When the etch step (*O)2SiF(OH) + HF(g) + H2O(g) → (*O)SiF2(OH) + *OH + H2O(g) (HF breaking the Si-O back bond, with H2O as the proton's relay) on OH-terminated a-SiO2, 4.1 OH/nm² (initial bond lengths at one Si site: Si–F 1.59 Å, Si–O 1.59, 1.61, 1.63 Å, cell area 1.45 nm²) is calculated with HSE06-D3(BJ)//r2SCAN+rVV10 (remark: not checked against measurements; one patch of a glass that a learned potential made; one site of one small amorphous model; the reference surface relaxed to a lower form; the surface is metastable, as it has a lower form), the initial-state coadsorption energy E_coads for both molecules (negative values indicate binding) is -1.16 eV, the ΔEr from isolated reactants to desorbed products is -0.28 eV, the overall reaction energy at the most favorable site found, separated reactants to separated products is -0.62 eV and the final-state energy before desorption, relative to the separated reactants is -0.94 eV.
When the etch step (*O)2(*SiH)SiF + HF(g) + H2O(g) → (*O)2SiF2 + *SiH2 + H2O(g) (HF breaking the Si-Si dimer bond, with H2O as the proton's relay; O inserted in two of its back bonds) on Si(100)-(2×1), with one H on each dimer atom (1.18 nm² cell) is calculated with RPBE//r2SCAN+rVV10 (remark: not checked against measurements), the initial-state coadsorption energy E_coads for both molecules (negative values indicate binding) is -0.22 eV, the ΔEr from isolated reactants to desorbed products is -1.44 eV, the final-state energy before desorption, relative to the separated reactants is -1.33 eV and the product desorption energy is -0.10 eV.
We ran HSE06-D3(BJ)//r2SCAN+rVV10 on the reaction N-Hf(NMe2)3* + NH3 + NH3 → N-Hf(NH2)(NMe2)2* + HNMe2 + NH3 (co-reactant's ligand exchange; following N-H* + Hf(NMe2)4 → N-Hf(NMe2)3* + HNMe2; the grafted Hf is bonded to one NH and one NH2 of the surface) on β-Si3N4(0001) surface with 6.0 NH2/nm² and 6.0 NH/nm² (cell cross-section 1.50 nm² parallel to the surface) (remark: not checked against measurements) and found that its coadsorption energy Eco-ads of both molecules before they react, negative if bound is -1.09 eV, its reaction energy after desorption of the gaseous product, relative to the separated reactants is 0.10 eV, its reaction energy from separated reactants to separated products, best site found is -0.05 eV, its product-complex energy relative to the separated reactants (products adsorbed, not yet desorbed) is -0.49 eV and its total desorption energy of the two gaseous products is 0.59 eV.